First-principles data

Hf<sub>0.5</sub>Zr<sub>0.5</sub>O<sub>2</sub> + 6.25 at.% Gd (cation basis), orthorhombic Pbca, antipolar, with 1.56% of O sites empty to balance the dopant charge, lattice-matched to the polar phase's (001) plane under +3% biaxial strain, own minimum-energy orientation, cation disorder from a single Hf<sub>15</sub>Zr<sub>15</sub>Gd<sub>2</sub>O<sub>63</sub> SQS | r2SCAN+rVV10 | effective coordination number of Gd: 6.4 | mean bond length of Gd: 2.313 Å | effective coordination number of Hf: 6.7 | mean bond length of Hf: 2.152 Å | effective coordination number of Zr: 6.6 | mean bond length of Zr: 2.164 Å